Computed values

When a (001) film of Fe4Zn3 (about 10 Å thick ({100} on the underlying cubic axes)) is calculated with DFT (LDA), the WF is 4.1 eV. We ran AM05 on silver at the lead position in Cs2PbCrCl6 (I4/m) (1/4 substitution) (remark: doubtful: it includes the strain energy of another functional's geometry) and found that its substitution energy E_sub is 0.9 eV. We ran hybrid DFT (HSE06) on a (101)-oriented surface of Nb5Al3 (I4/mcm) (9.1-Å-thick slab) and found that its WF is 4.1 eV. We ran DFT (PBEsol) on ZrSn3S4Se4 (C2/m) and found that its electronic DOS in a window of about ±0.4 eV centered on the Fermi energy is 0.206 states/eV per atom, its polycrystalline shear modulus in the Voigt-Reuss-Hill approximation is 21.18 GPa, its VRH Young's modulus is 53.11 GPa and its polycrystalline Poisson's ratio ν (Hill average) is 0.254. We ran rev-vdW-DF2 on a 2D slab of TiVSnS6 (R3) (2 monolayers) (remark: doubtful: the cells may differ in a second way, such as a distortion that only some of them made, so their differences needn't come from the stated change) and found that its cleavage energy Ecl is 0.4 J/m^2. We ran DFT (r2SCAN) on NaBi2 (Fd-3m) (remark: doubtful) and found that its electronic DOS in a window of about ±0.4 eV centered on the Fermi energy is 0.522 states/eV per atom. When Cu substituting for Li (site 2 of 2) in hexagonal LiO (P63/mmc) (25% Cu) is calculated with DFT (LDA), the total magnetic moment per cell is 0.000 μ_B and the max. atomic spin moment ms is 0.000 μ_B. We ran DFT (r2SCAN) on Nb2TeS2 (Cm) and found that its electronic DOS in a window of about ±0.4 eV centered on the Fermi energy is 0.342 states/eV per atom. We ran DFT (PBEsol) on neutral zinc on the gallium site in Zn2Ga (I4/mmm) (calculated in a cell of 27 atoms) and found that its electronic DOS in a window of about ±0.4 eV centered on the Fermi energy is 0.245 states/eV per atom. When Zn2SnSeS3 (Cm) is calculated with SOGGA11, the optical reflectance for 589 nm light is 20.67 %, the refractive index at a wavelength of 589 nm is 2.656, the absorption index k at 589 nm is 0.162, the refractive index at a wavelength of 193 nm is 2.227 and the absorption index k at 193 nm is 1.332. When a (100)-oriented surface of Ca2BiF (P4/nmm) (11.6-Å-thick slab) is calculated with HSEsol+SOC, the theoretical minimum direct energy gap is 0.879 eV. We ran DFT (r2SCAN) on ordered Mg0.5Zn0.5Sn2O3 (Cm) and found that its electron band mass is 0.53 mₑ. We ran vdW-DF3-opt1 on V2CS2 (R-3m) and found that its electronic DOS in a window of about ±0.4 eV centered on the Fermi energy is 0.379 states/eV per atom. When a (110)-oriented surface of V4CrMn (P4/mmm) (6.1-Å-thick slab) is calculated with hybrid DFT (HSE06), the WF is 4.9 eV. We ran DFT (LDA) on Hf2PtSe4TeS (Cm) and found that its theoretical VBM–CBM gap is 0.2 eV. When Sb substituting for S (next to 2 Te and 1 Zr) in a sheet of ZrTeS4 (1 in 48) is calculated with HLE17 (remark: doubtful: the cells may differ in a second way, such as a distortion that only some of them made, so their differences needn't come from the stated change), the valence band maximum below the vacuum level is 7.7 eV. When a (11-20)-oriented surface of NiAgCu2 (R-3m) (7.9-Å-thick slab) is calculated with hybrid DFT (HSE06) (remark: doubtful: it includes the strain energy of another functional's geometry), the γ_surf is 0.7 J/m^2. When phosphorus at the oxygen position (5-fold site) in BaO3 (Aea2) (16.7% P-doped) is calculated with TASK, the total magnetic moment per cell is 1 μ_B and the max. atomic spin moment ms is 0.256 μ_B. We ran BEEF-vdW on a (110)-oriented surface of NiZnAl4 (I41/amd) (10.2-Å-thick slab) (remark: doubtful: it includes the strain energy of another functional's geometry) and found that its γ_surf is 1.3 J/m^2. When vanadium at the zinc position in ZnSiO3 (Ibam) (1/8 substitution) is calculated with DFT (r2SCAN), the total magnetic moment per cell is 3 μ_B and the max. atomic spin moment ms is 2.079 μ_B. When a sheet of 1T-HfS2 (P-3m1) (3 layers) is calculated with r²SCAN+D3(BJ), the cleavage energy Ecl is 0.4 J/m^2. When TiMo2TaS8 (P-6m2) is calculated with MS1 (remark: doubtful: it includes the strain energy of another functional's geometry), the formation enthalpy is -0.9 eV/atom. We ran LAK on a (101)-oriented surface of SrB2C2 (I4/mcm) (8.9-Å-thick slab) and found that its valence band maximum below the vacuum level is 3.7 eV. When a (11-20)-oriented surface of CoNi3 (R-3m) (3.7-Å-thick slab) is calculated with DFT (PBEsol), the γ_surf is 2.8 J/m^2. When platinum at the palladium position (site 3 of 3) in Pd5Zn6 (C2/m) (1/15 substitution) is calculated with DFT (r2SCAN), the cell parameter a is 7.224 Å, the lattice constant b is 12.90 Å, the unit-cell parameter c is 4.320 Å, the average of the 14 shortest interatomic distances from the doping site is 2.790 Å and the ΔV_atom/V_atom is 0.117 %. We ran PET-MAD-S 1.6+D3(BJ) (machine-learned potential) on Sn4PtS8Se2 (Cm) and found that its K0 is 36 GPa. When Fr3As (P63/mmc) is calculated with hybrid DFT (HSE06) (remark: doubtful: the average over energy may be far from the value at the Fermi level itself, and can even change the other way), the electronic DOS in a window of about ±0.4 eV centered on the Fermi energy is 0.648 states/eV per atom. Measurements on Tm (phase not stated) find a saturation moment per atom of 7.14 μB (ferromagnetic moment at about 0 K). We ran PBEsol+SOC on face-centered cubic Tm and found that its magnetic moment is 0.9 μB per atom. We ran DFT (PBEsol) on a (110)-oriented surface of Ta4Rh5In (P4/mmm) (8.1-Å-thick slab) and found that its electronic DOS in a window of about ±0.2 eV centered on the Fermi energy is 0.834 states/eV per atom. We ran HISS on a (001)-oriented surface of Ti3Zn2N (P4132) (10.1-Å-thick slab) (remark: doubtful: it includes the strain energy of another functional's geometry) and found that its γ_surf is 2.2 J/m^2. When the (100) surface of Li4CuNBr2 (Immm) (7.3 Å film) is calculated with WC (remark: doubtful: it includes the strain energy of another functional's geometry), the γ_surf is 0.9 J/m^2. We ran DFT (LDA) on a neutral Te-on-Mo antisite (site 2 of 3) in TaMo3Se7Te (P3m1) (36-atom cell, from the pure elements) (remark: doubtful: it includes the strain energy of another functional's geometry) and found that its ΔEf is 4.3 eV.